Calculated properties

[PBEsol] PbSiGe2 in P-4m2, Bi-for-Ge substitution (BiGe), 1-in-16 replacement: energy of substitution = 0.7 eV
[revPBE] 6H-ZnS in P63mc, Cu substituting for Zn (site 2 of 3), 1 in 18 (remark: doubtful: it includes the strain energy of another functional's geometry): energy of substitution = 1.8 eV
[LDA] Si4GeC3 in P-43m, Sn-for-Si substitution (SnSi), 1-in-16 replacement (remark: doubtful: it includes the strain energy of another functional's geometry): energy of substitution = 1.7 eV
[r²SCAN+D3(BJ)] InGa2P3 in P3m1, Zn-for-Ga substitution (ZnGa) (site 1 of 2), 1-in-8 replacement (remark: doubtful: it includes the strain energy of another functional's geometry): energy of substitution = 1.0 eV